Calculated properties

| Formula | Space group | Functional | Result |
|---|---|---|---|
| Zr4Rh3Ir | I4/mmm | DFT (r2SCAN) | mean interband ε2 from 800 to 2500 nm 29 |
| silver protactinium sulfide AgPaS₃ | Pmc2₁ | DFT (r2SCAN) | permittivity at 633 nm (ε1) 6.5; permittivity at 633 nm (ε2) 11 |
| palladium gold tin antimonide PdAu₂Sn₂Sb₂ | C2/m | DFT (r2SCAN) | volume 23.3 Å³/atom |
| KHSO₅·H₂O | C2/c | r2SCAN+rVV10 | energy above hull 96 meV/atom; cohesive energy 3.84 eV/atom; density 2.25 g/cm³ |
| Y₃Al₄Sn₂ intermetallic | C2/m | DFT (r2SCAN) | unscreened plasma energy of free electrons 3.63 eV; least unscreened plasma energy over polarisations 3.02 eV; lowest plasmon 13.92 eV; sunlight absorbed by an opaque piece 45 %; daylight through a 10 nm film 20 %; width of hyperbolic range 0.00 eV |
| calcium bismuth nickel oxide CaBi₂NiO₆ | P2₁/c | r2SCAN+U | electron density of states mass 1.2 m_e; effective density of conduction states at 300 K 3.1e+19 per cm³; distance to the next conduction band 0.00 eV; hole mass 3.1 m_e; hole density of states mass 8.1 m_e; effective density of valence states at 300 K 5.8e+20 per cm³ |
| RuAl₃ intermetallic | P4₂/mnm | DFT (r2SCAN) | volume 17.3 Å³/atom |
| potassium manganese oxide K₃MnO₄ | I-42m | r2SCAN+U shifted to the HSE06 gap | onset of direct absorption at 1 per μm 3.91 eV; calculated onset above band gap 0.11 eV; onset of direct absorption at 10 per μm 3.94 eV; direct absorption at 589 nm 0.00 per μm; efficiency of an ideal solar cell 0.5 μm thick by direct absorption 0.1 % |
| manganese palladium nitride Mn₂PdN | R-3m | DFT (r2SCAN) | log moment slope with log volume 0.56; hydrostatic bulk modulus 139 GPa |
| KBiGeO₄ | P2₁/m | DFT (r2SCAN) | energy above hull 41 meV/atom; cohesive energy 4.29 eV/atom; density 5.11 g/cm³; formation energy with spin-orbit coupling -1.607 eV/atom |
| Hf4GeC3 | P63/mmc | DFT (r2SCAN) | field gradient Vzz (Ge) -19.6 ×10²¹ V/m²; field gradient's asymmetry (Ge) 0.00; quadrupole coupling size (Ge) 92.7 MHz; highest NQR line (Ge) 15.4 MHz |
| KV₂O₄(IO₃)₃ | Ima2 | r2SCAN shifted to the HSE06 gap | refractive index at long wavelengths 2.16; electronic permittivity 4.67; refractive index at 589 nm 2.29; birefringence at long wavelengths 0.301; birefringence at 589 nm 0.422; Abbe number 9.6 |
| magnesium silver germanide MgAg₂Ge | P4/mmm | DFT (r2SCAN) | width of hyperbolic range 0.00 eV; mean interband ε2 from 800 to 2500 nm 13 |
| SrCu6P2 | P4/mmm | DFT (r2SCAN) | field gradient Vzz (Sr) -1.20 ×10²¹ V/m²; field gradient's asymmetry (Sr) 0.00; quadrupole coupling size (Sr) 8.87 MHz; highest NQR line (Sr) 1.48 MHz; field gradient Vzz (P) 4.85 ×10²¹ V/m²; field gradient's asymmetry (P) 0.00 |
| Rb2Ni3Se4 | Fddd | DFT (r2SCAN) | electron density of states mass 3.7 m_e; effective density of conduction states at 300 K 1.8e+20 per cm³; distance to the next conduction band 0.11 eV; hole mass 1.6 m_e; hole density of states mass 4.2 m_e; effective density of valence states at 300 K 2.2e+20 per cm³ |
| Ba3MgSn | P21/c | DFT (r2SCAN) | electrons per atom (filled shells, Ba 5p) 6.0; band centre from the Fermi level (filled shells, Ba 5p) -14.58 eV; electrons per atom (filled shells, Sn 5s) 1.8; band centre from the Fermi level (filled shells, Sn 5s) -6.89 eV; electrons per atom (filled shells, Sn 5p) 4.4; band centre from the Fermi level (filled shells, Sn 5p) -1.46 eV |